DFT results

## corundum (aluminum oxide), substitutional calcium impurity at the aluminum site neighboring a substitutional fluorine impurity at the oxygen site, charge +1, spin 1/2, about C1 symmetry, nucleus: Al with 6 O at 1.85 to 1.97 Å, 1.87 Å from the atom with the most spin
HSE results
remark: the isotropic part lacks core polarization
aluminum-27 A-tensor principal value closest to zero: -10.3 MHz
²⁷Al principal hyperfine constant A<sub>ii</sub> (middle in magnitude): -12.2 MHz
largest-magnitude principal value of the ²⁷Al hyperfine tensor: -12.9 MHz

## wurtzite AlN [P63mc], Ti on Al's site next to Zr on Al's site, charge 0, spin 1, about Cs symmetry, nucleus: Al with 4 N at 1.86 to 1.89 Å, 5.46 Å from the atom with the most spin, mean of 2 alike
HSE results
remark: the ground state is unsure; the isotropic part lacks core polarization
aluminum-27 A-tensor principal value closest to zero: 5.16 MHz
²⁷Al principal hyperfine constant A<sub>ii</sub> (middle in magnitude): 5.38 MHz
largest-magnitude principal value of the ²⁷Al hyperfine tensor: 6.66 MHz